DFT results

N on O's site next to Ti on In's site in bixbyite In2O3 (space group Ia-3) (in its lowest form at each charge) was studied in DD-r²SCAN (remark: the supercell may bias an open shell's anisotropy; not checked against measurements), where its min eig(Pij), elastic dipole tensor, q = +3, EF − E_VBM = 0 (positive for expansion) equals 0.8 eV, its intermediate principal value of the elastic dipole tensor (positive = expansive) for charge state +3, Fermi level at the VBM equals 3.3 eV and its largest elastic dipole eigenvalue at charge +3, Fermi energy at the valence-band maximum (positive if the lattice expands) equals 7.3 eV.
SiF2 adsorbed on the Pt(111) surface was studied in optB88-vdW//rev-vdW-DF2 (remark: the same calculation in rev-vdW-DF2 missed its lab check on binding energies), where its harmonic ΔG_ads at 200 °C, 10 Pa equals -1.96 eV, its harmonic ΔG_ads at 300 °C, 10 Pa equals -1.71 eV and its harmonic ΔG_ads at 400 °C, 10 Pa equals -1.45 eV.
Within r²SCAN, tetragonal copper dialuminide (space group I4/mcm, tetragonal) (C16 structure, uniaxial tension along [110], all other stress components relaxed) (remark: not checked against measurements; the structure may change to another form before the highest stress; the functionals may not fail in the same way; in r2SCAN an instability sets in before the peak) is found to have a critical engineering strain εc at peak tensile stress of 25 %.
Within r²SCAN on r²SCAN+rVV10 geometries, a Hf atom (in a molecule with no bond to the surface; bonded to 4 O) of intact adsorbed Hf(OMe)4 on Ru(0001) with 1 ML of H in fcc sites (coverage 0.99 × 10¹⁴ cm⁻²) (remark: the hole is probably overscreened in this small cell) is found to have a Bader charge of Hf with the core hole (hole charge included) of 2.66 e and a screening electrons gained by the adsorbate with the core hole (Bader count, which overstates charge transfer) of 0.39.
Within r²SCAN ΔSCF on r²SCAN+rVV10 geometries, a surface N atom (bonded to 3 Si; 2.0 Å below the adsorbate-free surface's top heavy atom; N-Si 1.76 to 1.77 Å) beside intact adsorbed O3 on adsorbate-free β-Si3N4(10-10) (coverage 0.76 × 10¹⁴ cm⁻²) (remark: its lab check passed, but had no case like this; a bond of the surface opens) is found to have a N 1s BE (vs. E_vac of the adsorbate-free surface, one-point calibration to experiment) of 403.56 eV, a N 1s BE shift from the substrate signal of 0.05 eV, an initial-state term of ΔEB(N 1s) relative to the substrate line of 0.24 eV and a N 1s core-level shift from the substrate line (final-state part only) of -0.19 eV.
ZnTe (F-43m) with I on 3.12% of the Te sites (5.6×10²⁰ cm⁻³) (periodic array of neutral dopants, at the undoped r2SCAN+rVV10 lattice, no spin-orbit coupling) was studied in r²SCAN (remark: not checked against measurements), where its undoped-host L-valley offset EL − Ec equals 0.355 eV and its L-valley energy relative to the conduction band edge (doped minus undoped) equals 0.014 eV.
C on B's site next to C on N's site in BN (space group F-43m) (charge +1, spin 1/2, about Cs symmetry, nucleus: N with 4 B at 1.55 to 1.59 Å, 2.52 Å from the atom with the most spin, mean of 2 alike) was studied in HSE, where its isotropic hyperfine parameter A_iso of ¹⁴N equals 5.42 MHz, its ¹⁴N anisotropic hyperfine constant b (A∥ = a + 2b) equals 3.61 MHz, its CQ(¹⁴N) equals 0.45 MHz, its nuclear quadrupole coupling asymmetry η equals 0.18, its ∫(ρ↑ − ρ↓) dV over the atom's Voronoi cell equals 0.057 electrons and its integrated s spin density inside the atomic PAW sphere equals 0.003 electrons.
Within r²SCAN on HSE06 geometries, a nearest-neighbor F_O–Si_Hf pair in tetragonal hafnium silicate (space group I4_1/amd, tetragonal) (charge +2, spin 1/2, about C1 symmetry, nucleus: F with 1 Si at 1.64 Å and 1 Hf at 2.47 Å, part of the defect, 2.82 Å from the atom with the most spin) is found to have a ∫(ρ↑ − ρ↓) dV over the atom's Voronoi cell of -0.001 electrons.